HSE06 on r2SCAN geometries gives the recoil ejection of HfF from the surface of F-bearing amorphous HfO2, rearranged (outward normal recoil of the whole HfF group, 2 Hf-O and 3 Hf-F bonds to the surface, Hf 1.90 Å below the highest atom, 1.19 nm² cell at 0 K) (remark: not checked against measurements; a learned potential made the glass) a neutral HfF removal energy at frozen geometry of 20.33 eV.